Simulation summary

MoSe2 (P63mc); r2SCAN+rVV10; bulk modulus 50 GPa [measured: MoSe2 (P63/mmc): bulk modulus = 45.7 GPa]
WZr₃S₈ (#149); r2SCAN+rVV10; formation energy -1.6 eV/atom
MnNiO₂F₂ (#13); Boltzmann equation in r2SCAN+U; share of the lattice thermal conductivity that is tunnelling between modes at 300 K by the Boltzmann equation in r2SCAN+U 1.84 %; mean width of the phonons, as a share of their frequency, at 300 K by the Boltzmann equation in r2SCAN+U 0.83 %
V₄MnS₈ (#216); r²SCAN; volume 18 Å³/atom
Zn2GeSiAs4 (I-4), (110) surface; r²SCAN; surface energy 0.7 J/m2
TiYO₃ (#29), double counting: following, bands: r2scan, kelvin: 600, wavelength: 633; r2SCAN+DMFT at 600 K with no U on the anions; reflectance at 633 nm by DMFT 27 %; absorption coefficient at 633 nm by DMFT 24.1 per μm; photon energy at which an insulator's absorption reaches 5 per μm by DMFT 1.0 eV; solar absorptance of an insulator's 200 nm film by DMFT 86 %
Mo₂CH (#166); r²SCAN; shear modulus 168 GPa; Young's modulus 426 GPa
Li2BaY2Sc2Te6 (R-3m); r²SCAN; volume 28 Å³/atom
Sr5As4 (Cmce); r2SCAN+rVV10; density 4.61 g/cm³; energy above competing phases -10 meV/atom; cohesive energy 3.80 eV/atom
Y8Pt8O27 (P-4m2); r²SCAN; bulk modulus 201 GPa
SrPt2As2 (I4/mmm); r²SCAN; density 10.13 g/cm³; energy above competing phases 178 meV/atom; cohesive energy 4.52 eV/atom; states at Fermi level 0.39 per eV per atom
Ti5VC3N3 (C2/m); r²SCAN; density 5.31 g/cm³; energy above competing phases 33 meV/atom; cohesive energy 6.83 eV/atom; states at Fermi level 0.36 per eV per atom
Ta₄OsCs₅OF₂₉ (#1); HSE06; computed band gap with spin-orbit coupling 2.44 eV
NaNi6O12 (P-31m); r²SCAN (remark: the magnetic order is undecided); magnetic moment 0.1 μB/atom
ZnMgSrSb₂ (#156); r²SCAN; volume 29 Å³/atom
Be₂MgO₃ (#44), (132) facet; r²SCAN; surface energy 1.4 J/m2
CrMo₃Li₄Si₄B₄P₁₆ (#160), (0001) facet, spin polarization neglected; r²SCAN (remark: may be polar); surface energy 0.5 J/m2
BeTaB (#194); r²SCAN; spin polarisation of the current, negative for the minority spin 0.00 %; lowest plasma frequency of any direction 2.87 eV; highest plasma frequency of any direction 2.93 eV; resistivity times mean free path 39.0 10⁻¹⁶ Ω m²; resistivity times mean free path, along the best axis 37.5 10⁻¹⁶ Ω m²; resistivity times mean free path, along the worst axis 39.8 10⁻¹⁶ Ω m²
HgTl₂S₄ (#82); r2SCAN+rVV10; formation energy -0.2 eV/atom
Ag₂MgSc (#225); r²SCAN; formation energy -0.3 eV/atom
Bi₃Pb₄ (#148), (31̄2̄1) facet; r2SCAN+rVV10; work function 4.0 eV
SnSiTe2 (Cm); r²SCAN; bulk modulus 31 GPa
Se₅S (#5), temperature: 600, bands: hse06, carriers: holes, doping: 19; strained cells' levels (r2SCAN, without spin-orbit coupling); holes' deformation potential 1.4 eV
CrMnLiO₄ (#91); r2SCAN+U; formation energy -2.2 eV/atom